Calculated properties

We ran PBEsol on InHF$_2$ [P4/mmm] (+3% biaxial strain in the (001) plane) and found that its strain energy is 19.36 meV/atom and its mean in-plane stress σ$_∥$ (positive = tensile) is 6.300 GPa.
When t-hafnium oxide (+0.8% biaxial strain in the (001) plane) is calculated with GW (G0W0@PBE), the theoretical band gap is 6.22 eV. As measured, unstrained HfO2 (phase not stated) has a band gap of 5.5 eV.
When CsH2PO4 [P21/m] (+3.38% shear strain between [001] and [010]) is calculated with LDA (remark: doubtful), the hole effective mass (harmonic mean over directions) is 5.334 mₑ.
When Ta$_3$Al$_5$ [Pmmm] (+1.5% shear strain between [010] and [001]) is calculated with r2SCAN, the mean distance to the closest neighbouring atom is 2.756 Å, the distance from aluminum to the closest atom in its first coordination shell is 2.720 Å and the largest Al–ligand distance in the first coordination shell is 3.017 Å.
When Ga3AlN4 [P3m1] is calculated with GFN1-xTB (tight binding), the mean atomic volume is 12.8 A^3/atom.
We ran optB88-vdW on TaSbI [P3m1] and found that its electronic density of states near the Fermi level (within about 0.2 eV) is 0.723 states/eV per atom and its average Fermi velocity is 4.108 10⁵ m/s.
When FeCoPd [I4mm] is calculated with PBEsol, the crystal density is 9.947 g cm⁻³, the mean distance to the closest neighbouring atom is 2.458 Å, the length of lattice vector a is 2.722 Å and the mean Pd-site bond distance (CN = 12) is 2.664 Å.
When CoRuGeSi [P4mm] is calculated with MS2 (remark: doubtful: it includes the strain energy of another functional's geometry), the heat of formation is -0.15 eV per atom.